Computed values

When In2GaAlSb4 (Pmm2) (ε_biax = +2% in the (001) plane, all other strains zero) is calculated with GGA-PBEsol, the nearest-neighbor distance averaged over all atoms is 2.744 Å, the minimum first-shell distance around In is 2.835 Å and the longest In–neighbour distance in the first coordination sphere is 2.838 Å.